DFT results

crystal, space group, method, result
Bi3AsO7, P-1, r²SCAN, distance to the next valence band 0.06 eV
KCu2H3P2O8F2, "C2/m, monoclinic", r2SCAN+U, largest spin moment within a sphere 0.77 μB; mean spin splitting in the top 1 eV of filled states 0.019 eV; mean spin splitting in the bottom 1 eV of empty states 0.013 eV; best other order less best altermagnet 0.0 meV per magnetic atom